WAl4 in Cm by rSCAN -> density of electronic states g(E) within roughly 0.4 eV on either side of the Fermi level 0.257 states/eV per atom
TiV3O8 in Pmmm by DFT (PBEsol) -> density of electronic states g(E) within roughly 0.4 eV on either side of the Fermi level 0.497 states/eV per atom, spin polarisation of the electronic states near the Fermi level 80.83 %, largest atomic spin magnetic moment 1.050 μB
ordered Hf0.25Zr0.75Si in Pm, on the lattice of HfTi3Si4 by DFT (LDA) -> density of electronic states g(E) within roughly 0.4 eV on either side of the Fermi level 0.244 states/eV per atom
Au4Cu5Sn3 in P3m1 by DFT (PBE) -> density of electronic states g(E) within roughly 0.4 eV on either side of the Fermi level 0.259 states/eV per atom
PbSi5C5Sn in Cm by DFT (PBEsol) (remark: doubtful) -> density of electronic states g(E) within roughly 0.4 eV on either side of the Fermi level 0.218 states/eV per atom
Zr2TaCo2Si3 in Cmc21 by DFT (PBE) -> density of electronic states g(E) within roughly 0.4 eV on either side of the Fermi level 0.644 states/eV per atom
Ni5AuZn6 in Pmmm by DFT (PBE) -> density of electronic states g(E) within roughly 0.4 eV on either side of the Fermi level 0.373 states/eV per atom
ordered TiS1.75Te0.25 in Pm, -2% biaxial strain in the (001) plane by DFT (LDA) -> density of electronic states g(E) within roughly 0.4 eV on either side of the Fermi level 0.467 states/eV per atom
HfMoCN in P-6 by WC -> density of electronic states g(E) within roughly 0.4 eV on either side of the Fermi level 0.317 states/eV per atom
Ti5NbC3N3 in Cm, -2.4% uniaxial strain along [100] by DFT (PBEsol) -> density of electronic states g(E) within roughly 0.4 eV on either side of the Fermi level 0.330 states/eV per atom, E(ε) − E(0) 8.392 meV atom⁻¹, applied uniaxial stress (σ > 0 for tension) -11.05 GPa
CdGeAs2 in Cm by DFT (PBEsol) -> density of electronic states g(E) within roughly 0.4 eV on either side of the Fermi level 0.288 states/eV per atom, total energy with respect to the I-42d-ordered phase 110.3 meV atom⁻¹
Pt2SSe3 in P-1 by PW91 -> density of electronic states g(E) within roughly 0.4 eV on either side of the Fermi level 0.223 states/eV per atom
La3BiAl2O9 in P4/mmm by RPBE (remark: doubtful) -> density of electronic states g(E) within roughly 0.4 eV on either side of the Fermi level 0.296 states/eV per atom
HfCoPt6 in P4/mmm by vdW-DF-cx -> density of electronic states g(E) within roughly 0.4 eV on either side of the Fermi level 1.051 states/eV per atom, largest atomic spin magnetic moment 2.110 μB
skutterudite NiSb3 by DFT (r2SCAN) -> density of electronic states g(E) within roughly 0.4 eV on either side of the Fermi level 0.496 states/eV per atom
W2MoVS8 in Pmm2, +1.5% biaxial strain in the (010) plane by DFT (PBEsol) -> density of electronic states g(E) within roughly 0.4 eV on either side of the Fermi level 0.232 states/eV per atom